Computed values

The initial uptake of tricarbonyl(trimethylenemethane)ruthenium after the inhibitor ethanol (100 Pa; a full layer wherever it stays) on Cu$_{2}$O(100) representing native copper oxide (bridging OH density 5.6 nm⁻²) versus a-SiO$_{2}$ (OH density 4.1 nm⁻²) (precursor at 10 Pa) was studied in transition-state theory on r²SCAN+rVV10 (no better than guessing on published processes) (remark: this method missed its lab check on sticking probabilities; first steps on ideal surfaces, not a film's selectivity; one patch of a glass that a learned potential made; the limits are for a further step that takes 1 s or no time; the reference surface relaxed to a lower form; the slab has a lower form; this approach missed its lab check on selectivity; uptake on oxidised Cu may be too low), where its lower limit of log10 of the uptake rate on oxidised Cu over that on SiO$_{2}$ at 250 °C equals -31.2, its lower limit of log10 of the uptake rate on oxidised Cu over that on SiO$_{2}$ at 350 °C equals -26.0, its upper estimate of the log10 relative uptake rate, surface-oxidized Cu versus SiO$_{2}$, at 250 °C equals -29.7 and its upper estimate of the log10 relative uptake rate, surface-oxidized Cu versus SiO$_{2}$, at 350 °C equals -22.7.